Calculated properties

- FrFeF3 (space group C2/m): r2SCAN+U nearest-neighbour bond length d(Fe–F) 2.01 Å, nearest-neighbour bond length d(Fr–F) 3.18 Å
- C28H34N4O4 (space group P-1): r2SCAN+rVV10 nearest-neighbour bond length d(C–H) 1.08 Å, nearest-neighbour bond length d(C–N) 1.30 Å, nearest-neighbour bond length d(C–O) 1.35 Å, distance between nearest carbon atoms 1.38 Å
- Y6In2ON (space group Fm-3m): r2SCAN nearest-neighbour bond length d(Y–N) 2.37 Å, nearest-neighbour bond length d(Y–O) 2.42 Å, nearest-neighbour bond length d(Y–In) 3.39 Å
- Ag2ZrF8 (space group P-3m1): r2SCAN nearest-neighbour bond length d(Zr–F) 2.01 Å, nearest-neighbour bond length d(Ag–F) 2.07 Å
- Br2Ca2Cu3O4 (space group I4/mmm): r2SCAN nearest-neighbour bond length d(Cu–O) 1.91 Å, nearest-neighbour bond length d(Ca–O) 2.45 Å, nearest-neighbour bond length d(Ca–Br) 3.13 Å
- Y4GeSb2Se (space group P2/m): r2SCAN+rVV10 nearest-neighbour bond length d(Y–Ge) 2.90 Å, nearest-neighbour bond length d(Y–Se) 2.97 Å, nearest-neighbour bond length d(Y–Sb) 3.03 Å
- BaCaNi2Si2 (space group P4mm): r2SCAN+rVV10 nearest-neighbour bond length d(Ni–Si) 2.27 Å, nearest-neighbour bond length d(Ca–Ni) 3.05 Å, nearest-neighbour bond length d(Ba–Si) 3.32 Å
- C12H10Mn2N4O10 (space group P21/c): r2SCAN+rVV10 nearest-neighbour bond length d(O–H) 0.98 Å, nearest-neighbour bond length d(C–H) 1.08 Å, nearest-neighbour bond length d(C–O) 1.25 Å, nearest-neighbour bond length d(C–N) 1.33 Å, nearest-neighbour bond length d(Mn–O) 2.10 Å
- GeLiN (space group P63mc): r2SCAN+rVV10 nearest-neighbour bond length d(Ge–N) 1.98 Å, nearest-neighbour bond length d(Li–N) 2.16 Å
- Sr4Pd3Zn (space group Pmm2): r2SCAN nearest-neighbour bond length d(Pd–Zn) 2.58 Å, distance between nearest palladium atoms 2.81 Å, nearest-neighbour bond length d(Sr–Pd) 3.15 Å
- CoIO8Sc2 (space group Cmmm): r2SCAN nearest-neighbour bond length d(Co–O) 1.86 Å, nearest-neighbour bond length d(I–O) 1.87 Å, nearest-neighbour bond length d(Sc–O) 2.04 Å
- Cd2CsF6 (space group P-31m): r2SCAN nearest-neighbour bond length d(Cd–F) 2.18 Å, nearest-neighbour bond length d(Cs–F) 3.03 Å
- In2RhSm (space group Cmcm): r2SCAN nearest-neighbour bond length d(Rh–In) 2.76 Å, nearest-neighbour bond length d(Sm–Rh) 2.86 Å
- CuF6KZn (space group Imma): r2SCAN nearest-neighbour bond length d(Cu–F) 1.88 Å, nearest-neighbour bond length d(Zn–F) 1.96 Å, nearest-neighbour bond length d(K–F) 2.76 Å
- Ni4Si2Sr (space group I4/mcm): r2SCAN distance between nearest nickel atoms 2.32 Å, nearest-neighbour bond length d(Ni–Si) 2.40 Å, nearest-neighbour bond length d(Sr–Ni) 2.92 Å
- MgW4Ir5 (space group P4/mmm): r2SCAN nearest-neighbour bond length d(W–Ir) 2.67 Å, nearest-neighbour bond length d(Mg–Ir) 2.76 Å